DFT results

Calculations on TlFeSe2 (space group C2/m, #12) with DFT (r2SCAN) (remark: not the ground state; doubtful) yield a minimum first-shell coordination distance d_min of Tl of 3.132 Å and a largest Tl–ligand distance in the first coordination shell of 3.438 Å.